Simulation summary

compound; symmetry; method; mean energy of a set of vacancies [eV]
TiBeGe; P6₃/mmc; r2SCAN; 1.05